DFT results

| formula | symmetry | case | functional | remark | defect formation energy [eV] |
|---|---|---|---|---|---|
| Mg2CdZn3Te6 | P3m1 | neutral Mg vacancy (site 1 of 2), 36-atom cell, from the pure elements | DFT (PBEsol) | doubtful | 3.32 |
| TiPt2Se6 | P-3m1 | neutral Ti vacancy, 36-atom cell, from the pure elements | PET-OMat-S (machine-learned potential) | doubtful: it includes the strain energy of another functional's geometry | 4.63 |
| monoclinic Ta3NbO10 | Pm, #6 | neutral O vacancy (VO) (site 3 of 10), 28-atom cell, from the pure elements | MACE-MPA-0 (machine-learned potential) | doubtful: it relaxed to a cell whose proportions differ from the given one's by over 8% | 4.99 |
| trigonal In2GaP2Sb | P3m1, #156 | neutral P vacancy (VP) (site 4 of 4), 36-atom cell, from the pure elements | MACE-MPA-0 (machine-learned potential) | - | 1.98 |
| trigonal Sn2SSe2Te | P3m1, #156 | neutral Te-on-Se antisite defect (TeSe) (site 2 of 2), 24-atom cell, from the pure elements | revPBE+D3(BJ) | doubtful: it includes the strain energy of another functional's geometry | 0.40 |
| Al4Se3S | Cm | neutral Al-on-S antisite, 32-atom cell, from the pure elements | r2SCAN+D3(BJ) | - | 5.03 |
| tetragonal Ba2MnMoO6 | I4/mmm, #139 | neutral interstitial Mo (Mo_i), 30-atom cell, from the pure elements | DFT (PBE) | doubtful | 4.56 |
| rhombohedral NaBiTi2O6 (sodium bismuth titanate) | R3, #146 | neutral Na-on-Ti antisite defect (NaTi) (6-fold site), 30-atom cell, from the pure elements | DFT (LDA) | doubtful: it includes the strain energy of another functional's geometry | 9.34 |
| orthorhombic HfTaSi | Pnma, #62 | neutral Ta-on-Hf antisite defect (TaHf), 24-atom cell, from the pure elements | SevenNet-0 (machine-learned potential) | - | 0.50 |
| ZrSi2 | Cmcm | neutral Si vacancy (next to 4 Si and 4 Zr), 30-atom cell, Si-rich | DFT (r2SCAN) | - | 1.63 |
| tetragonal In4Ga3AlN8 | P-4, #81 | neutral Ga vacancy (VGa) (site 2 of 2), 32-atom cell, from the pure elements | DFT (r2SCAN) | doubtful: it includes the strain energy of another functional's geometry | 7.28 |
| orthorhombic SnGeO4 | Cmmm, #65 | neutral interstitial O (O_i), 24-atom cell, from the pure elements | AM05 | doubtful: it includes the strain energy of another functional's geometry | 1.58 |
| hexagonal Ti4HgPbC2 | P-6m2, #187 | neutral C vacancy (VC), 32-atom cell, from the pure elements | MACE-MPA-0 (machine-learned potential) | - | 3.08 |
| Al2B3N5 | Cm | neutral Al vacancy (site 2 of 2), 30-atom cell, from the pure elements | PET-OMat-S (machine-learned potential) | - | 6.77 |
| monoclinic BiSb3Se2Te4 | Cm, #8 | neutral interstitial Te (Te_i), 30-atom cell, from the pure elements | LAK | doubtful: it includes the strain energy of another functional's geometry | 3.53 |
| monoclinic In5GaAs3Sb3 | Pm, #6 | neutral As-on-Sb antisite defect (AsSb) (site 1 of 3), 24-atom cell, from the pure elements | MACE-MPA-0 (machine-learned potential) | - | -0.24 |
| orthorhombic ZrTiSi4 | Amm2, #38 | neutral Si vacancy (VSi) (site 2 of 4), 30-atom cell, from the pure elements | revPBE | doubtful: it includes the strain energy of another functional's geometry | 0.70 |
| Sr3Nb2TiO9 | P-3m1 | neutral Nb vacancy, 30-atom cell, from the pure elements | SevenNet-0 (machine-learned potential) | - | 4.32 |
| orthorhombic cadmium diphosphide | - | neutral P vacancy (VP) (site 1 of 2), 24-atom cell, P-rich | DFT (r2SCAN) | - | 2.28 |
| BiSbSeTe2 | R3m | neutral Sb-on-Se antisite, 35-atom cell, from the pure elements | PBE+D3(BJ) | - | 0.88 |
| rhombohedral lanthanum aluminate | R-3c, #167 | neutral La-on-Al antisite defect (LaAl), 40-atom cell, from the pure elements | DFT (PBEsol) | doubtful | 5.36 |
| tetragonal La2NiZnSb4 | P-4m2, #115 | neutral Zn-on-Sb antisite defect (ZnSb) (site 2 of 3), 32-atom cell, from the pure elements | DFT (PBE) | doubtful | 0.77 |
| trigonal PbGe7 | P3m1, #156 | neutral Pb vacancy (VPb), 32-atom cell, Pb-rich | LAK | doubtful: it includes the strain energy of another functional's geometry | -0.07 |
| cubic SnSi7 | P-43m, #215 | neutral Si-on-Sn antisite defect (SiSn), 64-atom cell, Sn-rich | DFT (r2SCAN) | - | -0.72 |
| rhombohedral Zr2Ti2CN3 | R3m, #160 | neutral Ti vacancy (VTi) (next to 6 N), 32-atom cell, from the pure elements | DFT (r2SCAN) | - | 3.51 |
| monoclinic In2AlPAs2 | Cm, #8 | neutral As-on-In antisite defect (AsIn), 30-atom cell, from the pure elements | optB86b-vdW | doubtful: it includes the strain energy of another functional's geometry | 1.50 |
| trigonal MgCd3Zn4O8 | P3m1, #156 | neutral O vacancy (VO) (site 5 of 8), 48-atom cell, from the pure elements | MACE-MPA-0 (machine-learned potential) | - | 3.69 |
| SnSi5C6 | P31m | neutral C-on-Si antisite (site 2 of 2), 36-atom cell, from the pure elements | DFT (PBE) | doubtful: it includes the strain energy of another functional's geometry | 3.01 |
| HfZrCN | R3m | neutral C interstitial, 28-atom cell, from the pure elements | DFT (PBEsol) | - | 4.43 |
| cubic SnS2 (tin disulfide) | Fd-3m, #227 | neutral Sn-on-S antisite defect (SnS), 24-atom cell, S-rich | RPBE | doubtful: it includes the strain energy of another functional's geometry | 2.18 |
| trigonal In3AlGa2N6 | P31m, #157 | neutral Ga-on-In antisite defect (GaIn), 36-atom cell, from the pure elements | DFT (LDA) | - | -1.44 |
| tetragonal Mg2SnSiN4 | I-4, #82 | neutral Mg-on-Si antisite defect (MgSi), 40-atom cell, from the pure elements | DFT (PBEsol) | - | 5.89 |